We ran optB88-vdW//rev-vdW-DF2 on dissociation of adsorbed Si2H6 into SiH3SiH2* and H* on Si-terminated NiSi2(111) bearing 5.2 CH2CHCH2 per nm² (A = 1.15 nm²) (remark: not checked against measurements; the surface itself rearranges; the layer rearranges into a lower form than its reference; the layer rearranges into a higher form than its reference, and a lower one may exist; the layer has a lower arrangement that the search missed; the search may have missed a lower arrangement of the layer) and found that its ΔrE for separately adsorbed species is -0.13 eV. When Pt at the Σ13 (431)[-111] symmetric tilt grain boundary in bcc Mo (substituting for Mo 1.7 Å from the boundary plane, one solute atom per 1.01 nm²) is calculated with r2SCAN meta-GGA (remark: this method missed its lab check), the energy of the segregated solute minus that of the solute on a substitutional site in bulk Mo is -0.67 eV. When Hf on Al's site next to Mg on Al's site in alpha-Al2O3 [R-3c] (charge -1, spin 1/2, about C3 symmetry, nucleus: Al with 6 O at 1.82 to 2.00 Å, 2.9 Å from the atom with the most spin, mean of 3 alike) is calculated with HSE06 hybrid DFT, the ²⁷Al CQ is 4.07 MHz, the quadrupolar asymmetry parameter ηQ is 0.45, the integrated spin magnetization in the atom's Voronoi volume is 0.003 electrons, the s-orbital spin population in the atom's PAW sphere is 0.001 electrons and the d contribution to the site's PAW-sphere spin magnetisation is 0.001 electrons. When the band of the Ge-S stretch of S bonded to Ge and Mo (one mode per cell) at the reacting site after the step S-H* + MoO2Cl2 → S-MoO2Cl* + HCl on Ge(100)-(2×1):H,SH (one of each per dimer, SH at the same end of every dimer in a row) (simulation cell of 1.3 nm²) is calculated with DFT (PBEsol) (remark: not checked against measurements; the product may have lower forms; rough, from few k-points), the in-plane infrared intensity Ix + Iy per cell is 28 km/mol. When the band of the bend of OH bonded to Ga and In (mixed with the bend of OH bonded to two Zn; the 3rd highest in wavenumber of 4 such; one mode per cell) at the reacting site after the step O-H* + O-WF5* → (O)2WF4* + HF (earlier: WF6 binds at O-H and loses F as HF) on amorphous InGaZnO4 surface model (OH coverage = 6.9 nm⁻²) (simulation cell of 1.2 nm²) is calculated with r²SCAN+rVV10 (remark: such values missed their lab check in r2SCAN+rVV10; one small patch, and a learned potential made the glass; the product may have lower forms), the harmonic vibrational frequency is 889 1/cm and the harmonic vibrational frequency upon H-to-D isotopic substitution is 642 1/cm. We ran r²SCAN-D4//ωB97X-D3(BJ) on the gas-phase ligand exchange WCl6 + Al(N(CH3)2)3 → W(N(CH3)2)Cl5 + Al(N(CH3)2)2Cl (remark: not checked against measurements) and found that its ΔHTS (298 K, singlet, step 2 of 2, vs. separated reactants) is -27.0 kJ/mol. When Hf on Si's site next to Zr on Si's site in α-quartz SiO2 [P3221] (in its lowest form at each charge) is calculated with HSE06 hybrid DFT (remark: the pair may not be bound; not checked against measurements), the (+/0) charge transition level above the VBM is 0.55 eV. When N on O's site next to N on O's site in monoclinic HfO2 [P21/c] (on the O site with 3 Hf neighbours at a mean 2.08 Å and the O site with 3 Hf neighbours at a mean 2.08 Å, net spin 1 μB at charge +1 and 0 μB at charge 0) is calculated with r2SCAN meta-GGA (remark: it has rearranged away from the named sites; one charge is never the lowest (negative U); such energies were too low in their lab check), the vertical PL energy, conduction band electron captured by the defect at q = +1 is 1.27 eV and the vertical defect-to-conduction-band transition energy, initial charge 0 is 3.86 eV. When Te_As at the As core of the perfect 60° dislocation in gallium arsenide GaAs [F-43m] (Burgers vector 1/2⟨110⟩, line along ⟨110⟩, glide plane (111), core structure: glide set, with a 5/7 ring and a single period, one defect per 16.0 Å of line) is calculated with r2SCAN meta-GGA, the shortest bond length of Te at the dislocation core in the +1 charge state is 2.61 Å, the net atomic charge of Te at the dislocation core from Löwdin population analysis, charge state +1 is 0.30 e, the lowest-energy site to core center distance (q = +1) is 0.7 Å and the excess Voronoi volume of its most stable site in the clean dislocation core, for charge state +1 is 8.7 %. When the reaction Ru(cod)(CO)3* → Ru(cyclo[CCH2CH2CHCHCH2CH2CH])(CO)3* + H* on Ru(0001) precovered with 10.1 H per nm² (1.59 nm² cell, cod: 1,5-cyclooctadiene) is calculated with r²SCAN+rVV10//rev-vdW-DF2 (remark: the same calculation in rev-vdW-DF2 missed its lab check on clean surfaces' barriers; the barrier may be far too high, as the path may not begin at the reactant's lowest pose; the search may have missed a lower arrangement of the layer; only an estimate, as no saddle converged), the apparent activation energy relative to the gas-phase reactant is -3.65 eV and the change in transition-state energy from the clean surface, with both energies relative to the gas is 0.78 eV. We ran transition-state theory on HSE06-D3(BJ)//r²SCAN+rVV10 on the reaction Cl* + H* → HCl(g) (recombinative desorption) at neighbouring atoms of two dimers in one row (Ge-Cl and Ge-H) on otherwise clean Ge0.875Sn0.125(001)-2×1, strained to the lattice of Ge (−1.9%) (2.56 nm² cell) (remark: r2SCAN+rVV10 missed its lab check on barriers; a state with two lone dangling bonds may have a lower, spin-polarized form; one random arrangement of the alloy; the products lie above the transition state; the saddle may be that of another motion) and found that its log10 of the rate constant in s⁻¹ at 300 °C is 1.9, its log10 of the rate constant in s⁻¹ at 400 °C is 3.8 and its log10 of the rate constant in s⁻¹ at 500 °C is 5.2. We ran rev-vdW-DF2 on the band of the O-H stretch of OH bonded to Si (5 modes per cell) at the reacting site before the step O-H* + MoO2Cl2 → O-MoO2Cl* + HCl on Si(111), with one OH on each top Si atom (1.2 nm² cell) (remark: an idealized termination) and found that its mean bond distance of the stretching bonds is 0.976 Å. When B impurity at the bcc-W Σ19(116)[1-10] STGB (ground-state solute position, one solute per 0.62 nm² of boundary) is calculated with r2SCAN meta-GGA, the smallest B-W spacing around the B solute is 2.29 Å, the Bader charge of solute B is -1.14 e and the Voronoi cell volume of the B solute is 11.8 Å³. We ran PBEsol on HSE06 geometries on the Ta-Si pair (Ta_Zr–Si_Zr) in monoclinic ZrO2 (charge 0, spin 1/2, about C1 symmetry, nucleus: Zr with 7 O at 2.04 to 2.28 Å, 3.47 Å from the atom with the most spin) (remark: this charge is never the stable one) and found that its integrated spin magnetization in the atom's Voronoi volume is 0.015 electrons. When an O atom (bonded to 3 Ga; 2.19 Å from the defect) at an O vacancy (charge +2; the missing O was bonded to 2 Ga and 1 Zn; nearest metals Zn at 2.2 Å, Ga at 2.4 Å, Ga at 2.9 Å, Zn at 3.3 Å and Ga at 3.3 Å) in amorphous ternary oxide containing gallium and zinc in a mole ratio of 5 to 1 is calculated with r2SCAN meta-GGA (remark: not checked against measurements; a learned potential made the glass; includes a lasting rearrangement of the glass; without the cell's charged background, about 0.2 eV higher per unit of positive charge; with the core hole its sign may differ), the O 1s binding energy shift without final-state effects, relative to the O average in the defect-free film is 0.19 eV and the O 1s binding energy shift in the initial-state approximation, relative to the same atom without the defect is 0.26 eV. We ran r²SCAN ΔSCF on r²SCAN+rVV10 geometries on a surface Ga atom (bonded to 3 As, and to As of the adsorbate; 0.6 Å below the adsorbate-free surface's top heavy atom) beside intact adsorbed AsH3 on bare In0.5Ga0.5As(110) (coverage 0.69 per nm²) (remark: its lab check passed, but had no case like this; the alloy is an ordered stand-in) and found that its gallium 2p3/2 core-electron binding energy shift (ΔCEBE) from the same level in the substrate is 0.11 eV, its initial-state term of ΔEB(Ga 2p3/2) relative to the substrate line is -0.05 eV and its screening component of the substrate-referenced gallium 2p3/2 binding-energy shift is 0.16 eV.